Calculated properties

Task: estimate the r2SCAN meta-GGA result for monoclinic AgAuGeO₂ (C2/c, #15) (on the lattice of AgAuSnO2) (remark: doubtful).
Answer: mh* (harmonic average over directions) 0.612 m₀

Task: estimate the AK13 result for rhombohedral Sc₆WO₁₂ (R-3, #148) (at 3 GPa).
Answer: mh* (harmonic average over directions) 1.394 m₀